{"formula": "α-quartz SiO2", "sg": "P3221", "case": "Mg on Si's site next to interstitial Cu, charge +2, spin 3/2, about C1 symmetry, nucleus: O with 1 Si at 1.68 Å and 1 Mg at 1.95 Å, with the most spin", "xc": "PBEsol on HSE06 geometries", "isotropic hyperfine parameter a for ¹⁷O [MHz]": -6.51, "¹⁷O anisotropic hfi parameter (A∥ − a)/2 [MHz]": -31.0, "¹⁷O quadrupolar coupling constant CQ [MHz]": -9.71, "spin-up minus spin-down electron count in the atom's Voronoi cell [electrons]": 0.630}
{"formula": "rutile TiO2", "sg": "P42/mnm", "case": "Ni on Ti's site, charge +2, spin 1, about Cs symmetry, nucleus: O with 3 Ti at 1.88 to 2.13 Å, 2.74 Å from the atom with the most spin", "xc": "DD-PBE0 on HSE06 geometries", "remark": "a lower, rearranged state exists; the ground state is unsure", "isotropic hyperfine parameter a for ¹⁷O [MHz]": -4.61, "¹⁷O anisotropic hfi parameter (A∥ − a)/2 [MHz]": 2.83, "¹⁷O quadrupolar coupling constant CQ [MHz]": -1.70, "spin-up minus spin-down electron count in the atom's Voronoi cell [electrons]": 0.062}
{"formula": "tetragonal strontium titanate", "sg": "No. 140", "case": "Ru substitutional on Ti (Ru_Ti), charge 0, spin 1, about C1 symmetry, nucleus: O with 1 Ti at 1.92 Å, 1 Ru at 1.99 Å and 2 Sr at 2.66 Å, 1.99 Å from the atom with the most spin", "xc": "PBEsol on HSE06 geometries", "remark": "some of the distortion may be the host's own", "isotropic hyperfine parameter a for ¹⁷O [MHz]": -0.03, "¹⁷O anisotropic hfi parameter (A∥ − a)/2 [MHz]": -3.42, "¹⁷O quadrupolar coupling constant CQ [MHz]": -3.69, "spin-up minus spin-down electron count in the atom's Voronoi cell [electrons]": 0.048}
{"formula": "cubic yttrium oxide", "case": "O–O defect pair (O_i–O_i), charge +1, spin 1/2, about C1 symmetry, nucleus: O with 1 O at 1.32 Å and 3 Y at 2.33 to 2.64 Å, 1.32 Å from the atom with the most spin", "xc": "HSE06", "isotropic hyperfine parameter a for ¹⁷O [MHz]": -30.7, "¹⁷O anisotropic hfi parameter (A∥ − a)/2 [MHz]": -66.9, "¹⁷O quadrupolar coupling constant CQ [MHz]": -15.0, "η": 0.86, "spin-up minus spin-down electron count in the atom's Voronoi cell [electrons]": 0.374, "site-projected net spin of s character (PAW sphere) [electrons]": 0.006}
{"formula": "ordered Hf0.5Zr0.5O2", "sg": "No. 7", "case": "Sc–Sc defect pair (Sc_Hf–Sc_Hf), polar orthorhombic phase, Hf and Zr in alternate (001) planes, charge -1, spin 1/2, about C1 symmetry, nucleus: O with 1 Hf at 2.02 Å, 1 Zr at 2.12 Å and 1 Sc at 2.16 Å, 2.68 Å from the atom with the most spin", "xc": "PBEsol on HSE06 geometries", "remark": "this charge is never the stable one", "isotropic hyperfine parameter a for ¹⁷O [MHz]": -5.29, "¹⁷O anisotropic hfi parameter (A∥ − a)/2 [MHz]": -13.5, "spin-up minus spin-down electron count in the atom's Voronoi cell [electrons]": 0.087}
{"formula": "tetragonal germanium dioxide", "case": "Au substitutional on Ge (Au_Ge), charge -1, spin 1, about D2h symmetry, nucleus: O with 3 Ge at 1.85 to 1.90 Å, 4.39 Å from the atom with the most spin, mean of 2 alike", "xc": "DD-PBE0 on HSE06 geometries", "isotropic hyperfine parameter a for ¹⁷O [MHz]": -9.70, "¹⁷O anisotropic hfi parameter (A∥ − a)/2 [MHz]": -1.06, "¹⁷O quadrupolar coupling constant CQ [MHz]": 7.67, "spin-up minus spin-down electron count in the atom's Voronoi cell [electrons]": 0.012}
{"formula": "monoclinic HfO2", "sg": "P21/c", "case": "Sc on Hf's site next to interstitial H, charge +1, spin 1/2, about C1 symmetry, nucleus: O with 2 Hf at 2.15 to 2.19 Å and 1 Sc at 2.27 Å, with the most spin", "xc": "PBEsol on HSE06 geometries", "isotropic hyperfine parameter a for ¹⁷O [MHz]": -19.2, "¹⁷O anisotropic hfi parameter (A∥ − a)/2 [MHz]": -71.2, "¹⁷O quadrupolar coupling constant CQ [MHz]": -7.64, "spin-up minus spin-down electron count in the atom's Voronoi cell [electrons]": 0.486}
{"formula": "β-gallium oxide", "sg": "No. 12", "case": "Ga–N defect pair (Ga_i–N_O), charge +1, spin 1/2, on the O site with 3 Ga at a mean 1.87 Å, about Cs symmetry, nucleus: O with 3 Ga at 1.83 to 1.85 Å, 1.85 Å from the atom with the most spin", "xc": "DD-PBE0 on HSE06 geometries", "remark": "this charge is never the stable one", "isotropic hyperfine parameter a for ¹⁷O [MHz]": -98.7, "¹⁷O anisotropic hfi parameter (A∥ − a)/2 [MHz]": -8.88, "¹⁷O quadrupolar coupling constant CQ [MHz]": 5.69, "spin-up minus spin-down electron count in the atom's Voronoi cell [electrons]": 0.066}
{"formula": "zinc oxide", "case": "Mo substitutional on Zn (Mo_Zn), charge +2, spin 1, about C3v symmetry, nucleus: O with 4 Zn at 1.92 to 1.99 Å, 4.35 Å from the atom with the most spin, mean of 6 alike", "xc": "PBEsol on HSE06 geometries", "isotropic hyperfine parameter a for ¹⁷O [MHz]": -2.19, "¹⁷O anisotropic hfi parameter (A∥ − a)/2 [MHz]": -0.30, "¹⁷O quadrupolar coupling constant CQ [MHz]": -0.55, "spin-up minus spin-down electron count in the atom's Voronoi cell [electrons]": 0.003}
{"formula": "α-alumina", "case": "Zr–Y defect pair (Zr_Al–Y_Al), charge 0, spin 1/2, about C3 symmetry, nucleus: O with 3 Al at 1.83 to 1.98 Å and 1 Zr at 2.05 Å, 2.05 Å from the atom with the most spin, mean of 3 alike", "xc": "r2SCAN on HSE06 geometries", "remark": "in a test radical the isotropic part was over 25% off the all-electron value", "isotropic hyperfine parameter a for ¹⁷O [MHz]": -2.37, "¹⁷O anisotropic hfi parameter (A∥ − a)/2 [MHz]": -2.64}
{"formula": "A-type lanthanum oxide", "case": "O–Si defect pair (O_i–Si_La), charge 0, spin 1/2, about C1 symmetry, nucleus: O with 4 La at 2.31 to 2.54 Å, part of the defect, 5.75 Å from the atom with the most spin", "xc": "HSE06", "remark": "this charge is never the stable one", "isotropic hyperfine parameter a for ¹⁷O [MHz]": 0.00, "¹⁷O anisotropic hfi parameter (A∥ − a)/2 [MHz]": -0.07, "¹⁷O quadrupolar coupling constant CQ [MHz]": -1.18, "η": 0.10, "spin-up minus spin-down electron count in the atom's Voronoi cell [electrons]": 0.000}
{"formula": "monoclinic zirconia", "case": "N–N defect pair (N_O–N_O), charge -1, spin 1/2, on the O site with 4 Zr at a mean 2.21 Å and the O site with 4 Zr at a mean 2.21 Å, about Ci symmetry, nucleus: O with 3 Zr at 2.04 to 2.13 Å, 2.97 Å from the atom with the most spin, mean of 2 alike", "xc": "DD-PBE0 on HSE06 geometries", "remark": "this charge is never the stable one", "isotropic hyperfine parameter a for ¹⁷O [MHz]": -3.12, "¹⁷O anisotropic hfi parameter (A∥ − a)/2 [MHz]": -1.29, "¹⁷O quadrupolar coupling constant CQ [MHz]": -0.57, "spin-up minus spin-down electron count in the atom's Voronoi cell [electrons]": 0.006}
{"formula": "HfSiO4", "sg": "I41/amd", "case": "La on Hf's site next to Si on Hf's site, charge -2, spin 1/2, about C1 symmetry, nucleus: O with 2 Si at 1.64 to 1.71 Å and 1 La at 2.46 Å, 1.71 Å from the atom with the most spin", "xc": "DD-PBE0 on HSE06 geometries", "isotropic hyperfine parameter a for ¹⁷O [MHz]": -59.4, "¹⁷O anisotropic hfi parameter (A∥ − a)/2 [MHz]": -5.94, "¹⁷O quadrupolar coupling constant CQ [MHz]": -6.07, "spin-up minus spin-down electron count in the atom's Voronoi cell [electrons]": 0.038}
{"formula": "bixbyite indium oxide", "case": "Ir substitutional on In (Ir_In), charge +3, spin 3/2, on the In site with 6 O at a mean 2.18 Å, about S6 symmetry, nucleus: O with 1 Ir at 1.93 Å and 3 In at 2.27 to 2.38 Å, 1.93 Å from the atom with the most spin, mean of 6 alike", "xc": "HSE06", "isotropic hyperfine parameter a for ¹⁷O [MHz]": -4.25, "¹⁷O anisotropic hfi parameter (A∥ − a)/2 [MHz]": 4.97, "¹⁷O quadrupolar coupling constant CQ [MHz]": -4.69, "η": 0.25, "spin-up minus spin-down electron count in the atom's Voronoi cell [electrons]": 0.164, "site-projected net spin of s character (PAW sphere) [electrons]": 0.003}
{"formula": "gallium phosphide", "case": "O–N defect pair (O_P–N_P), charge 0, spin 1/2, about Cs symmetry, nucleus: O with 3 Ga at 1.98 to 2.00 Å, part of the defect, 3.08 Å from the atom with the most spin", "xc": "r2SCAN on HSE06 geometries", "remark": "in a test radical the isotropic part was over 25% off the all-electron value", "isotropic hyperfine parameter a for ¹⁷O [MHz]": -93.3, "¹⁷O anisotropic hfi parameter (A∥ − a)/2 [MHz]": -6.11}
{"formula": "magnesium oxide", "case": "vacancy–Sc defect pair (Va_O–Sc_Mg), charge 0, spin 1/2, about C2v symmetry, nucleus: O with 5 Mg at 2.03 to 2.14 Å and 1 Sc at 2.21 Å, 2.21 Å from the atom with the most spin, mean of 2 alike", "xc": "HSE06", "isotropic hyperfine parameter a for ¹⁷O [MHz]": -7.73, "¹⁷O anisotropic hfi parameter (A∥ − a)/2 [MHz]": -5.59, "¹⁷O quadrupolar coupling constant CQ [MHz]": -0.74, "η": 0.30, "spin-up minus spin-down electron count in the atom's Voronoi cell [electrons]": 0.045, "site-projected net spin of s character (PAW sphere) [electrons]": 0.001}